Simulation summary

AlPOTeSe2 (#1) by DFT-r2SCAN (remark: without LO-TO splitting) => top optical phonon 958 cm-1
SrAuCuSi2 (#119), +1.6% uniaxial strain along [001] by DFT-PBEsol (remark: without LO-TO splitting) => top optical phonon 358 cm-1
LaAgAs (#194) by HISS (remark: without LO-TO splitting) => top optical phonon 209 cm-1
OsRuFe2P8 (#12), +1% uniaxial strain along [001] by DFT-HSE06 (remark: without LO-TO splitting) => top optical phonon 516 cm-1
CoPt2Al4 (R-3m) by DFT-HSE06 (remark: without LO-TO splitting) => top optical phonon 348 cm-1
SrAg2GaAl (#44) by DFT-PBEsol (remark: without LO-TO splitting) => top optical phonon 246 cm-1
Ta2MoSe4Te2 (#156), -2.4% uniaxial strain along [11-20] by rVV10 (remark: without LO-TO splitting) => top optical phonon 272 cm-1
NbTi2SiC4 (P3m1) by DFT-HSE06 (remark: without LO-TO splitting) => top optical phonon 773 cm-1
MgCu3In2 (#164) by MACE-MPA-0 (machine-learned potential) (remark: without LO-TO splitting) => top optical phonon 218 cm-1
RbLiSnCl6 (#149), +1.6% biaxial strain in the (0001) plane by DFT-HSE06 (remark: without LO-TO splitting) => top optical phonon 314 cm-1
CuC2NH2Br (#2), +2.4% biaxial strain in the (010) plane by r²SCAN+D3(BJ) (remark: without LO-TO splitting) => top optical phonon 3190 cm-1
TiPdAuIn (#216) by PET-OMat-S (machine-learned potential) (remark: without LO-TO splitting) => top optical phonon 162 cm-1